Calculated properties

* trigonal In₃Ni₂ in P3̄m1, #164, no grain boundaries, completely diffuse surface scattering, orientation average: PBEsol + a Boltzmann size-effect model (remark: not checked against measurements; its bulk resistivity comes from a calculation that missed its lab check) 295 K resistivity of a 5 nm-thick film 20.8 micro-ohm cm, 295 K resistivity of a 10 nm-thick film 14.5 micro-ohm cm, 295 K resistivity of a 20 nm-thick film 11.0 micro-ohm cm, 295 K resistivity of a 50 nm-thick film 8.76 micro-ohm cm
* orthorhombic CuS₂ in Pnnm, #58, single-crystalline, (001) top surface, I ∥ [100], specularity parameter p = 0 at all surfaces: r²SCAN + a Boltzmann size-effect model (remark: not checked against measurements; its bulk resistivity comes from a calculation that missed its lab check) 295 K resistivity of a 5 nm-thick film 27.2 micro-ohm cm, 295 K resistivity of a 10 nm-thick film 21.9 micro-ohm cm, 295 K resistivity of a 20 nm-thick film 19.3 micro-ohm cm
* tetragonal Co₂ScSi₂ in I4/mmm, #139, no grain boundaries, completely diffuse surface scattering, orientation average: PBEsol + a Boltzmann size-effect model (remark: not checked against measurements; its bulk resistivity comes from a calculation that missed its lab check) 295 K resistivity of a 5 nm-thick film 33.5 micro-ohm cm, 295 K resistivity of a 10 nm-thick film 26.1 micro-ohm cm, 295 K resistivity of a 20 nm-thick film 22.1 micro-ohm cm, 295 K resistivity of a 50 nm-thick film 19.8 micro-ohm cm
* half-Heusler NiMgSb, (110) single crystal, in-plane transport perpendicular to [11̄0], fully diffuse surface scattering (p = 0): r²SCAN + a Boltzmann size-effect model (remark: not checked against measurements; its bulk resistivity comes from a calculation that missed its lab check) 295 K resistivity of a 5 nm-thick film 16.1 micro-ohm cm, 295 K resistivity of a 10 nm-thick film 12.8 micro-ohm cm, 295 K resistivity of a 20 nm-thick film 10.8 micro-ohm cm
* Cu2Cd Laves phase in P63/mmc, (11-20) top surface, current in that plane and perpendicular to [0001], single crystal with fully diffuse surfaces: r²SCAN + a Boltzmann size-effect model (remark: not checked against measurements; its bulk resistivity comes from a calculation that missed its lab check) 295 K resistivity of a 5 nm-thick film 17.5 micro-ohm cm, 295 K resistivity of a 10 nm-thick film 12.0 micro-ohm cm, 295 K resistivity of a 20 nm-thick film 9.06 micro-ohm cm
* T1-Mo₅Si₃, single-crystalline, (001) top surface, I ∥ [100], specularity parameter p = 0 at all surfaces: r²SCAN + a Boltzmann size-effect model (remark: not checked against measurements; its bulk resistivity comes from a calculation that missed its lab check) 295 K resistivity of a 5 nm-thick film 52.1 micro-ohm cm, 295 K resistivity of a 10 nm-thick film 45.6 micro-ohm cm, 295 K resistivity of a 20 nm-thick film 42.4 micro-ohm cm
* fluorite-type Al₂Pt, single-crystalline, (110) top surface, I ∥ [11̄0], specularity parameter p = 0 at all surfaces: r²SCAN + a Boltzmann size-effect model (remark: not checked against measurements; its bulk resistivity comes from a calculation that missed its lab check) 295 K resistivity of a 5 nm-thick film 12.0 micro-ohm cm, 295 K resistivity of a 10 nm-thick film 9.51 micro-ohm cm, 295 K resistivity of a 20 nm-thick film 8.11 micro-ohm cm
* orthorhombic AlWB in Cmcm, #63, single-crystalline, (101) top surface, I ∥ [101̄], specularity parameter p = 0 at all surfaces: r²SCAN + a Boltzmann size-effect model (remark: not checked against measurements; its bulk resistivity comes from a calculation that missed its lab check) 295 K resistivity of a 5 nm-thick film 32.5 micro-ohm cm, 295 K resistivity of a 10 nm-thick film 24.8 micro-ohm cm, 295 K resistivity of a 20 nm-thick film 20.4 micro-ohm cm
* orthorhombic PdY in Cmcm, #63, no grain boundaries, completely diffuse surface scattering, orientation average: r²SCAN+SOC + a Boltzmann size-effect model (remark: not checked against measurements; its bulk resistivity comes from a calculation that missed its lab check) 295 K resistivity of a 5 nm-thick film 33.4 micro-ohm cm, 295 K resistivity of a 10 nm-thick film 25.6 micro-ohm cm, 295 K resistivity of a 20 nm-thick film 21.6 micro-ohm cm, 295 K resistivity of a 50 nm-thick film 19.2 micro-ohm cm
* hexagonal Ag₅Ba in P6/mmm, #191, no grain boundaries, completely diffuse surface scattering, orientation average: r²SCAN+SOC + a Boltzmann size-effect model (remark: not checked against measurements; its bulk resistivity comes from a calculation that missed its lab check) 295 K resistivity of a 5 nm-thick film 50.4 micro-ohm cm, 295 K resistivity of a 10 nm-thick film 40.4 micro-ohm cm, 295 K resistivity of a 20 nm-thick film 35.3 micro-ohm cm, 295 K resistivity of a 50 nm-thick film 32.4 micro-ohm cm
* orthorhombic Pd₂Ta in Immm, #71, no grain boundaries, completely diffuse surface scattering, orientation average: RPBE + a Boltzmann size-effect model (remark: not checked against measurements; its bulk resistivity comes from a calculation that missed its lab check) 295 K resistivity of a 5 nm-thick film 32.7 micro-ohm cm, 295 K resistivity of a 10 nm-thick film 26.0 micro-ohm cm, 295 K resistivity of a 20 nm-thick film 22.5 micro-ohm cm, 295 K resistivity of a 50 nm-thick film 20.3 micro-ohm cm
* CrB-type NbB, no grain boundaries, completely diffuse surface scattering, orientation average: PBEsol + a Boltzmann size-effect model (remark: not checked against measurements; its bulk resistivity comes from a calculation that missed its lab check) 295 K resistivity of a 5 nm-thick film 22.2 micro-ohm cm, 295 K resistivity of a 10 nm-thick film 16.0 micro-ohm cm, 295 K resistivity of a 20 nm-thick film 12.5 micro-ohm cm, 295 K resistivity of a 50 nm-thick film 10.3 micro-ohm cm
* tetragonal Ni₂LuSi₂ in I4/mmm, #139, no grain boundaries, completely diffuse surface scattering, orientation average: PBEsol + a Boltzmann size-effect model (remark: not checked against measurements; its bulk resistivity comes from a calculation that missed its lab check) 295 K resistivity of a 5 nm-thick film 27.2 micro-ohm cm, 295 K resistivity of a 10 nm-thick film 22.1 micro-ohm cm, 295 K resistivity of a 20 nm-thick film 19.4 micro-ohm cm, 295 K resistivity of a 50 nm-thick film 17.8 micro-ohm cm
* B20 RhSi in P213, (110) top surface, current in that plane and perpendicular to [001], single crystal with fully diffuse surfaces: r²SCAN + a Boltzmann size-effect model (remark: not checked against measurements; its bulk resistivity comes from a calculation that missed its lab check; leaves out conduction by topological surface states) 295 K resistivity of a 5 nm-thick film 133 micro-ohm cm, 295 K resistivity of a 10 nm-thick film 99.8 micro-ohm cm, 295 K resistivity of a 20 nm-thick film 81.8 micro-ohm cm
* δ-Al₃Pd₂ in P3̄m1, #164, single-crystalline, (112̄0) top surface, I ∥ [0001], specularity parameter p = 0 at all surfaces: r²SCAN + a Boltzmann size-effect model (remark: not checked against measurements; its bulk resistivity comes from a calculation that missed its lab check) 295 K resistivity of a 5 nm-thick film 18.6 micro-ohm cm, 295 K resistivity of a 10 nm-thick film 14.2 micro-ohm cm, 295 K resistivity of a 20 nm-thick film 11.3 micro-ohm cm
* damiaoite (In₂Pt), (001) single crystal, in-plane transport perpendicular to [110], fully diffuse surface scattering (p = 0): r²SCAN + a Boltzmann size-effect model (remark: not checked against measurements; its bulk resistivity comes from a calculation that missed its lab check) 295 K resistivity of a 5 nm-thick film 15.3 micro-ohm cm, 295 K resistivity of a 10 nm-thick film 10.9 micro-ohm cm, 295 K resistivity of a 20 nm-thick film 8.36 micro-ohm cm
* orthorhombic Pt₂MgCa₂ in Immm, #71, no grain boundaries, completely diffuse surface scattering, orientation average: r²SCAN+SOC + a Boltzmann size-effect model (remark: not checked against measurements; its bulk resistivity comes from a calculation that missed its lab check) 295 K resistivity of a 5 nm-thick film 28.0 micro-ohm cm, 295 K resistivity of a 10 nm-thick film 20.3 micro-ohm cm, 295 K resistivity of a 20 nm-thick film 16.1 micro-ohm cm, 295 K resistivity of a 50 nm-thick film 13.6 micro-ohm cm
* hexagonal Ni₂CaSi in P6₃/mmc, #194, (101̄0) single crystal, in-plane transport perpendicular to [1̄21̄0], fully diffuse surface scattering (p = 0): r²SCAN + a Boltzmann size-effect model (remark: not checked against measurements; its bulk resistivity comes from a calculation that missed its lab check) 295 K resistivity of a 5 nm-thick film 92.3 micro-ohm cm, 295 K resistivity of a 10 nm-thick film 67.0 micro-ohm cm, 295 K resistivity of a 20 nm-thick film 53.1 micro-ohm cm
* hexagonal Al₃Zr₄ in P6/mmm, #191, no grain boundaries, completely diffuse surface scattering, orientation average: r²SCAN + a Boltzmann size-effect model (remark: not checked against measurements; its bulk resistivity comes from a calculation that missed its lab check) 295 K resistivity of a 5 nm-thick film 44.6 micro-ohm cm, 295 K resistivity of a 10 nm-thick film 34.6 micro-ohm cm, 295 K resistivity of a 20 nm-thick film 29.4 micro-ohm cm, 295 K resistivity of a 50 nm-thick film 26.5 micro-ohm cm
* δ-Al₃Ni₂ in P3̄m1, #164, (0001) single crystal, in-plane transport perpendicular to [112̄0], fully diffuse surface scattering (p = 0): r²SCAN + a Boltzmann size-effect model (remark: not checked against measurements; its bulk resistivity comes from a calculation that missed its lab check) 295 K resistivity of a 5 nm-thick film 13.4 micro-ohm cm, 295 K resistivity of a 10 nm-thick film 9.17 micro-ohm cm, 295 K resistivity of a 20 nm-thick film 6.80 micro-ohm cm
* C49 ZrSi₂, single-crystalline, (011) top surface, I ∥ [100], specularity parameter p = 0 at all surfaces: r²SCAN + a Boltzmann size-effect model (remark: not checked against measurements; its bulk resistivity comes from a calculation that missed its lab check) 295 K resistivity of a 5 nm-thick film 42.6 micro-ohm cm, 295 K resistivity of a 10 nm-thick film 29.4 micro-ohm cm, 295 K resistivity of a 20 nm-thick film 21.9 micro-ohm cm
* L12 Pd₃Sc, (001) single crystal, in-plane transport perpendicular to [100], fully diffuse surface scattering (p = 0): r²SCAN + a Boltzmann size-effect model (remark: not checked against measurements; its bulk resistivity comes from a calculation that missed its lab check) 295 K resistivity of a 5 nm-thick film 19.4 micro-ohm cm, 295 K resistivity of a 10 nm-thick film 15.2 micro-ohm cm, 295 K resistivity of a 20 nm-thick film 13.0 micro-ohm cm
* tetragonal Ni₂CaP₂ in I4/mmm, #139, no grain boundaries, completely diffuse surface scattering, orientation average: r²SCAN + a Boltzmann size-effect model (remark: not checked against measurements; its bulk resistivity comes from a calculation that missed its lab check) 295 K resistivity of a 5 nm-thick film 27.9 micro-ohm cm, 295 K resistivity of a 10 nm-thick film 21.6 micro-ohm cm, 295 K resistivity of a 20 nm-thick film 18.3 micro-ohm cm, 295 K resistivity of a 50 nm-thick film 16.2 micro-ohm cm
* Cu3Ti-type SnCu₃, averaged over crystallographic orientations, no grain boundaries, Fuchs-Sondheimer p = 0, b > a: RPBE + a Boltzmann size-effect model (remark: not checked against measurements; its bulk resistivity comes from a calculation that missed its lab check) 295 K resistivity of a 5 nm-thick film 17.0 micro-ohm cm, 295 K resistivity of a 10 nm-thick film 12.4 micro-ohm cm, 295 K resistivity of a 20 nm-thick film 9.88 micro-ohm cm, 295 K resistivity of a 50 nm-thick film 8.33 micro-ohm cm